r²SCAN+rVV10 predicts that the AlCu₂BS₄(103) surface [No. 82] has a surface energy of 0.85 J/m2.
G0W0 with spin-orbit coupling predicts that PbNa₂O₂ [No. 2] has a calculated band gap of 3.27 eV.